First-principles data

* SrPdIn [Pnma, No. 62]: r2SCAN phonon energy below which half of the resistivity at 77 K lies 9.5 meV